Calculations on the recoil ejection of HfCl(OH2) from the surface of amorphous HfO2 with 6.7 OH per nm², then modified (added HCl: 3.3 per nm²) (kick along the outward normal to the group fragment of 1 Hf, 1 Cl, 1 O and 2 H as a whole, which has 5 Hf-O bonds to the surface and whose Hf lies 2.37 Å below the highest atom, 1.19 nm² cell at 0 K, one trajectory after a recoil of 11.6 eV, the departing fragment being the kicked atoms with any ligands that hung on them, less any that have broken away) with r2SCAN molecular dynamics (remark: may be off, as the trajectory didn't conserve energy well; a learned potential made the glass) yield a peak retarding force on the leaving fragment of 6.81 eV/Å and a rise of the departing fragment at the greatest force of 0.96 Å.